| Compound | Functional | Result |
|---|---|---|
| gas-phase insertion TaH3Cp2 + SiHCl → TaH2(SiH2Cl)Cp2 | ωB97X-D3(BJ) | Ta-H distance (broken bond, in the product) 3.44 Å; Ta-H Mayer bond order (broken bond, in the product) 0.00; Ta-Si distance (new bond in the product) 2.52 Å; Ta-Si Mayer bond order (new bond in the product) 0.95; Si-H distance (new bond in the product) 1.49 Å; Si-H Mayer bond order (new bond in the product) 0.95 |
| gas-phase ligand-exchange reaction TaH3Cl2 + SiH4 → TaH4Cl + SiH3Cl | ωB97X-D3(BJ) | Ta-H distance (new bond in the first product) 1.76 Å; Ta-H Mayer bond order (new bond in the first product) 0.97; Hirshfeld charge on the Ta in the first product 0.59 e; Si-Cl distance (new bond in the second product) 2.05 Å; Si-Cl Mayer bond order (new bond in the second product) 1.13; Hirshfeld charge on the Si in the second product 0.34 e |
| gas-phase protolysis TaH2(CH3O)Cp2 + CH3OH → TaH(CH3O)2Cp2 + H2 | ωB97X-D3(BJ) | Ta-H distance (reacting bond in the first reactant) 1.76 Å; Ta-H Mayer bond order (reacting bond in the first reactant) 0.94; Hirshfeld charge on the Ta in the first reactant 0.41 e; H-O distance (reacting bond in the second reactant) 0.96 Å; H-O Mayer bond order (reacting bond in the second reactant) 0.98 |
| gas-phase ligand-exchange reaction TaH3Br2 + AlH3 → TaH4Br + AlH2Br | ωB97X-D3(BJ) | Ta-H distance (new bond in the first product) 1.76 Å; Ta-H Mayer bond order (new bond in the first product) 0.97; Hirshfeld charge on the Ta in the first product 0.56 e; Al-Br distance (new bond in the second product) 2.25 Å; Al-Br Mayer bond order (new bond in the second product) 1.18; Hirshfeld charge on the Al in the second product 0.49 e |